DFT results

r2SCAN+rVV10 run on SiH2(NEt2)2 adsorbed on hydroxylated monoclinic HfO2(-111), with 2.3 terminal OH, 2.3 bridging OH and 2.3 H2O per nm², intact molecule, surface coverage 0.57 nm^-2 finished: shortest bond from adsorbate H to surface Hf = 2.23 Å, maximum change in Si–H bond length upon adsorption = 0.014 Å, maximum change in Si–N bond length upon adsorption = -0.012 Å